DFT results

We ran optB88-vdW on Pd2Te3 (space group R-3m) and found that its calculated energy band gap is 0.00 eV.

When ScAl2 (space group P6/mmm) is calculated with revTPSS, the volume is 18.1 Å³ per atom.

We ran PET-OMat-S (machine-learned potential) on NbAg3 (space group P4/nmm) (-1.5% uniaxial strain along [001]) and found that its volume is 17.8 Å³ per atom.

When Yb2O2Se (space group P-3m1) (at 3 GPa) is calculated with PET-OMat-S (machine-learned potential), the modulus of rigidity (Hill average) is 67.70 GPa, the VRH-averaged elastic modulus E is 173.6 GPa, the C11 is 214.5 GPa, the C12 is 106.1 GPa, the C13 is 84.62 GPa and the C33 is 217.1 GPa.

We ran HISS on barium titanium hydride (BaTiH4) (space group R-3m) and found that its C33 is 182.3 GPa, its C44 is 51.72 GPa, its VRH Poisson's ratio is 0.282, its aggregate compressional wave velocity V_P is 4.833 km/s, its speed of sound (shear waves, polycrystal) is 2.664 km/s and its θ_D^el is 390.6 K.

We ran hybrid DFT (HSE06) on InAlPAs (space group P3m1) (-3% uniaxial strain parallel to [1-100]) and found that its calculated energy band gap is 1.37 eV.

When C2I4O2Pt2 (space group C2/c) is calculated with r2SCAN+D3(BJ), the calculated E_g^dir is 1.904 eV.

When SiAs2O7 (space group P63/m) (on the lattice of SiP2O7) is calculated with hybrid DFT (HSE06), the calculated E_g^dir is 5.955 eV.

We ran SevenNet-l3i5 (machine-learned potential) on strontium lanthanum ruthenium oxide (SrLa2RuO6) (space group R-3) and found that its formation enthalpy is -2.52 eV/atom.

When Li2Ta2SeTe3 (space group P3m1) (at 1 GPa) is calculated with WC, the calculated energy band gap is 0.55 eV.

We ran vdW-DF-C09 on the Ti-Ta-Ir compound Ti2TaIr (space group Ama2) and found that its near-Fermi-level density of states (DOS, window half-width ≈ 0.2 eV) is 1.013 states/eV per atom.

When cobalt aluminum silicide (Co4Al3Si) (space group R3) is calculated with PET-OMat-S (machine-learned potential) (remark: without LO-TO splitting), the highest-frequency Γ mode without LO–TO splitting is 413 cm-1.

We ran PBEsol+SOC on the Ta-Mn-Pd compound TaMnPd6 (space group P4/mmm) (at 10 GPa) and found that its near-Fermi-level density of states (DOS, window half-width ≈ 0.2 eV) is 0.319 states/eV per atom, its highest spin magnetic moment among all atomic sites is 3.874 μ_B and its maximum magnitude of the site-projected orbital moment is 0.019 μ_B.

We ran DFT (r2SCAN) on ZrGeO4 (space group Pmmm) and found that its density is 5.592 g/cm3, its nearest-neighbor distance averaged over all atoms is 1.968 Å, its cell parameter a is 3.078 Å, its cell parameter along the b axis is 6.603 Å, its length of lattice vector c is 6.658 Å and its avg. NN distance at the Ge site (6 neighbors) is 1.974 Å.

When Na3Cu3Zn2NiO6 (space group P31m) is calculated with DFT (r2SCAN), the volume is 11.9 Å³ per atom.

We ran rev-vdW-DF2 on InAl3P3Sb (space group Pmm2) (remark: doubtful) and found that its harmonic average of the effective mass of holes over crystal directions is 0.247 m_e.

When Mg4SiGe3P2As6 (space group P1) (+0.75% uniaxial strain parallel to [001]) is calculated with DFT (r2SCAN), the cell parameter a is 6.809 Å, the cell parameter along the b axis is 6.847 Å, the length of lattice vector c is 8.401 Å, the density is 3.747 g/cm3, the nearest-neighbor distance averaged over all atoms is 2.404 Å and the shortest As–X distance (X in the first shell) is 2.357 Å.

We ran DFT (r2SCAN) on TiPtGeSi (space group Pmn21) and found that its near-Fermi-level density of states (DOS, window half-width ≈ 0.2 eV) is 0.439 states/eV per atom.

When HgZn2S2Se (space group P3m1) is calculated with DFT (LDA), the volume is 21.3 Å³ per atom.

When CrZn3Se4 (space group P-43m) (spins alternating (111) planes) is calculated with DFT (PBEsol), the near-Fermi-level density of states (DOS, window half-width ≈ 0.4 eV) is 0.484 states/eV per atom, the highest spin magnetic moment among all atomic sites is 3.151 μ_B and the ΔE vs. ferromagnetic start is 3.76 meV per Cr atom.

We ran BEEF-vdW on Y2IrPd3 (space group R-3m) (at 8 GPa) and found that its near-Fermi-level density of states (DOS, window half-width ≈ 0.2 eV) is 0.719 states/eV per atom.

When Sn3Si4C5 (space group P3m1) (on the lattice of Ge3Si4C5) is calculated with MS-B86bl, the near-Fermi-level density of states (DOS, window half-width ≈ 0.4 eV) is 0.251 states/eV per atom.

We ran PET-OMat-S (machine-learned potential) on the Co-Ni-Cu compound Co3Ni2Cu (space group P3m1) and found that its compression modulus is 179 GPa.

When the Fe-Pt-Pd-Ni compound Fe5PtPdNi (space group Amm2) is calculated with MACE-MPA-0 (machine-learned potential), the modulus of rigidity (Hill average) is 59.61 GPa, the VRH-averaged elastic modulus E is 159.5 GPa, the VRH Poisson's ratio is 0.338, the aggregate compressional wave velocity V_P is 4.872 km/s, the speed of sound (shear waves, polycrystal) is 2.410 km/s and the θ_D^el is 343.1 K.

We ran DFT (LDA) on YOs2Ge2 (space group I4/mmm) and found that its lowest ω_opt(Γ) (< 0 if imaginary) is 83.90 cm-1.

When Ti4CoNiAl5 (space group Pm) (-2% biaxial strain in the (010) plane) is calculated with DFT (PBEsol), the volume is 14.8 Å³ per atom.

We ran DFT (PBEsol) on Hg2Mg3S4Se (space group I-4m2) and found that its volume is 24.3 Å³ per atom.

We ran RPA@r2SCAN on the Ru-In compound RuIn2 (space group P4/mmm) and found that its formation enthalpy is -0.12 eV/atom.

When Pb3Zn3S2Se4 (space group Cm) (on the lattice of Cd3Zn3S2Se4) is calculated with HSEsol, the calculated energy band gap is 1.67 eV.

When the Mg-Sc compound Mg5Sc3 (space group I4/mmm) is calculated with SOGGA11, the formation enthalpy is -0.03 eV/atom.

When SbAsTe3 (space group P21/m) is calculated with PET-OMat-S (machine-learned potential), the compression modulus is 20 GPa.

We ran DFT (r2SCAN) on the Ta-Cu compound TaCu2 (space group Fd-3m) ((110)-plane biaxial strain: +1.6%) and found that its volume is 13.7 Å³ per atom.